Simulation summary

Formula & Symmetry & Functional & Remark & Result \\
\hline
KTaF$_{6}$ & P4$_{2}$/mcm, no. 132 & DD-r²SCANH with spin-orbit coupling & - & lowest direct band-to-band transition energy minus band gap in DD-r2SCANH 0.02 eV \\
NaTl4O2Br & C2/c & r²SCAN+rVV10 & - & atomic volume 24.6 A^3/atom \\
HfMoO$_{4}$(TeO$_{3}$) & P2$_{1}$/m, no. 11 & r²SCAN+D4 & - & magnetic moment 0.00 μB/atom \\
AgVCl3 & R-3 & r²SCAN+U & the magnetic order is undecided & largest site-resolved magnetic moment 2.52 μ_B; saturation magnetisation μ_0M_s 0.31 T; energy gain of the FM state over the most stable alternative spin configuration -0.1 meV per magnetic atom \\